DFT results

| crystal | space group | case | functional | result |
|---|---|---|---|---|
| ZrNbW4 | F-43m, #216 | tantalum atom occupying a zirconium lattice site, substituted fraction x = 1/4 | HSE06 | DOS within ~0.4 eV of EF 0.444 states/eV per atom |
| Pt3CuAl6 | P3m1, #156 | neutral interstitial platinum, 40-site supercell | r²SCAN-L | DOS within ~0.4 eV of EF 0.188 states/eV per atom |
| PtPd | P-6m2, #187 | neutral palladium-on-platinum antisite defect, 36-site supercell | r²SCAN+rVV10 | DOS within ~0.4 eV of EF 1.666 states/eV per atom |
| HfTi2C3 | I4/mmm, #139 | neutral vacancy on the hafnium sublattice, 30-site supercell | r²SCAN+D3(BJ)+SOC | DOS within ~0.4 eV of EF 0.235 states/eV per atom |
| SrAg4Ge2 | P2/m | neutral Ag interstitial, 28-atom cell | r²SCAN+D3(BJ) | DOS within ~0.4 eV of EF 0.302 states/eV per atom |
| Ga3Al2N2Sb2P | Cm, #8 | - | r2SCAN | DOS within ~0.4 eV of EF 0.142 states/eV per atom; mixing enthalpy with respect to Cm Ga3Al2N2P3 and Cm Ga3Al2N2Sb3 44.87 meV atom⁻¹ |
| epsilon-Fe5Al8 | - | osmium atom occupying an iron lattice site (13-fold site), substituted fraction x = 1/10 | AM05 | DOS within ~0.4 eV of EF 0.558 states/eV per atom; electron spin polarization in an energy window around EF -49.18 %; maximum spin magnetic moment on a single atom 2.040 μ_B |
| CaCrMnP2 | I-4m2, #119 | strontium atom occupying a calcium lattice site, substituted fraction x = 1/5 | PBEsol | DOS within ~0.4 eV of EF 0.679 states/eV per atom; electron spin polarization in an energy window around EF -8.81 %; cell spin magnetic moment 15.11 μ_B; maximum spin magnetic moment on a single atom 1.655 μ_B |